## Al,F-codoped t-HfO2 (P42/nmc) with 3.12% Al on the cation sublattice and 1.56% F on the anion sublattice, stress-free, one quasi-random Hf31AlO63F cell
DFT-LDA results
remark: the same calculation in r2SCAN+rVV10 missed its lab check; functionals disagree widely
mean strain-clamped static permittivity, electronic plus ionic: 52.6
smallest principal value of εr^S (static): 18.9
intermediate principal value of the clamped static dielectric tensor: 68.8
largest principal static dielectric constant at fixed strain: 70.2

## gaseous HfCp2Me2, name: bis(cyclopentadienyl)dimethylhafnium
binary-encounter-Bethe (BEB) theory on Hartree-Fock orbitals with an ωB97M-V threshold results
remark: not checked against measurements; its ionization threshold is unsure; Hartree-Fock's electronic state may differ from DFT's
Maxwellian-averaged ionization rate coefficient at an electron temperature of 2 eV: 1.2e-15 m³/s
Maxwellian-averaged ionization rate coefficient at an electron temperature of 3 eV: 8.2e-15 m³/s
Maxwellian-averaged ionization rate coefficient at an electron temperature of 5 eV: 4.7e-14 m³/s
Maxwellian-averaged ionization rate coefficient at an electron temperature of 10 eV: 2.3e-13 m³/s

## an isolated pair of neutral H and Cs atoms, lowest electronic state found, relative to the separate atoms
scalar-relativistic LDA results
remark: not checked against measurements
V(r = 2 Å): -1.606 eV

## electron-induced heterolysis Rh(SiH3)(CO) → Rh(CO)⁺ + SiH3⁻ in the gas phase
CCSD(T)//ωB97X-D3(BJ) results
remark: not checked against measurements; some of this molecule's thresholds have a large triples correction
0 K thermochemical threshold energy: 9.47 eV

## m-HfO2(001) on a-SiO2, Si atom (bonded to 3 O at 1.67 to 1.70 Å and 1 Hf at 2.79 Å; 1.7 Å from the defect's centre; 0.6 Å into the amorphous SiO2 from the interface) at an O vacancy (charge 0; 0.5 Å into the monoclinic HfO2 from the interface) in a stack
HSE results
remark: one small model of the interface
ground-state intrinsic atomic orbital (IAO) charge on the silicon atom: 1.09 e

## diffusion of the Co self-interstitial along the coincidence interface of Si-terminated CoSi2(111) with Ta-terminated WC-type TaN(0001), matched at 7:12 surface cells, rotated by 10.9°, TaN strained by -2.2% and -2.2%
r²SCAN results
remark: this method missed its lab check; an idealized interface; may depend on the cell's width
migration energy along [-101]: 2.29 eV
migration energy along [1-21]: 2.29 eV
lowest-direction migration energy relative to bulk: -0.41 eV
migration barrier in the easiest direction minus the bulk's, plus the segregation energy: -0.36 eV

## α-AlF3 in R-3c, Si on F's site
DD-RSH-CAM results
d_min(Si–Al), q = 0: 2.33 Å
displacement of Si from the lattice site in charge state 0: 0.97 Å
d_min(Si–Al), q = -1: 2.32 Å
displacement of Si from the lattice site in charge state -1: 1.21 Å
d_min(Si–Al), q = -2: 2.28 Å
displacement of Si from the lattice site in charge state -2: 1.17 Å

## amorphous Al2O3 with 7.2 F/nm², reaction Al* + 3 F* + 2 C2H6(g) → Al vacancy + AlF(C2H5)2(g) + 2 HF(g) at a top Al atom (originally bonded to 2 O and 2 F), 1.11 nm² cell
RPBE//r²SCAN+rVV10 results
remark: r2SCAN+rVV10 missed its lab check on which materials etch; one patch of a glass that a learned potential made; the surface is metastable, as it has a lower form
overall reaction energy per removed atom: 5.55 eV

## a free-standing (110) film of 7 cation layers cut from cubic (Fm-3m) ZrO2, bare, held to its symmetry
one-shot HSE06 on r²SCAN+rVV10 orbitals and geometries results
remark: not checked against measurements
relative energy of the parent bulk polymorph, referenced to bulk monoclinic P21/c: 174.4 meV per cation

## SiI3CH2CHCH2 adsorbed on Ni-terminated δ-Ni2Si(100) (axes b < a < c)
rev-vdW-DF2 results
remark: some starts fell apart, so it may be short-lived
ΔE_ZPE,ads: 0.01 eV
net QTAIM charge on the adsorbate: -0.07 e
Δφ on adsorption at 1.05 nm² per adsorbate: -0.74 eV
highest harmonic wavenumber of the adsorbate: 3086 cm^-1

## P2* cracking to 2 atomic P* on a NiSi(111) slab with an Ni/Si mixed termination
r²SCAN+rVV10//rev-vdW-DF2 results
remark: not checked against measurements
reaction energy E_rxn, non-interacting separate adsorbates: -0.76 eV

## amorphous phase of InGaZnO4 (270 K/ps quench), In atom (bonded to 6 O; 3.47 Å from the defect) at interstitial H (charge +1; as a hydroxyl; nearest metals Ga at 2.3 Å, Zn at 2.5 Å, Zn at 2.7 Å, In at 2.8 Å and In at 3.5 Å)
LAK on r²SCAN geometries results
remark: such values missed their lab check, which had only other elements; a learned potential made the glass; includes a lasting rearrangement of the glass
C_Q (e²qQ/h) of ¹¹⁵In: 200 MHz

## diamond (C), Be_C defect, in its lowest form at each charge
r²SCAN results
relaxation volume for q = -2, EF at the VBM: 4.1 Å3
trace of the relaxation volume tensor for q = -2, EF at the CBM: 2.4 Å3
rate of change of the formation energy with equibiaxial tensile strain in (001), charge -2, Fermi level at the top of the valence band: -204 meV/%
formation energy change per unit tensile strain under [110] uniaxial stress, q = -2, EF at the valence band maximum: -101 meV/%

## H2O/2OH defect from one additional water molecule in amorphous In-Ga-Zn-O (cation composition 3:1:1), at a site beside a void where it rests at charge 0 as two hydroxyls, with O bonded to Zn at 2.05 Å, In at 2.10 Å, In at 2.53 Å, and O bonded to In at 2.19 Å, In at 2.22 Å, In at 2.33 Å
HISS results
remark: a learned potential made the glass; not checked against measurements, and a related check on crystals missed; one site in one model
E(2 OH) − E(intact molecule): -0.74 eV

## two-Hf-backed O dangling-bond trap near the amorphous HfO2/single-layer MoS2 interface, 1.2 Å into the amorphous HfO2 from interface 1
HSE06+D3(BJ) results
remark: one site in one model; the glass itself may hold the carrier; this method missed its lab check
CTL (+1/-1) referenced to the VBM of single-layer MoS2: 0.29 eV
transition level below conduction band of monolayer MoS2 (+1/-1): 1.83 eV
E(+1/-1) − EV, with EV of amorphous HfO2: 1.11 eV
thermodynamic transition level (+1/-1), energy below the conduction band minimum of amorphous HfO2: 4.44 eV

## polar orthorhombic (Pca21) HfO2 with Ce on 6.25% of the cation sites, (001) film at -3% biaxial strain, one quasi-random Hf30Ce2O64 cell
r²SCAN+rVV10 results
unit-cell volume per cation site: 32.30 Å3
average polar distortion amplitude per anion, measured from the fluorite positions: 0.297 Å
average biaxial film stress σf (compressive negative): -15.7 GPa